Computed values

crystal, case, theory, remark, "F 1s binding energy (referenced to the vacuum level of the adsorbate-free surface, calibrated to one measured line) [eV]"
"HfO2(-111) (monoclinic, fluorinated, F coverage 18.3 nm⁻²)", "surface F atom (bonded to Hf; 0.5 Å below the adsorbate-free surface's top heavy atom) beside intact adsorbed MeSH, coverage 0.76 per nm²", HSE06 ΔSCF on r2SCAN+rVV10 geometries, "its lab check passed, but had no case like this; the surface is metastable, as it has a lower form; a bond of the surface opens", 691.16
Si(111):F with a single F on every topmost Si atom, "surface F atom (bonded to Al of the adsorbate; level with the adsorbate-free surface's top heavy atom) beside reacted AlMe2Cl (turned into C2H6AlClF (with F from the slab, on Si)), coverage 0.87 per nm²", PBEsol ΔSCF on r2SCAN+rVV10 geometries, "its lab check passed, but had no case like this; an idealized termination; other products may be lower", 690.74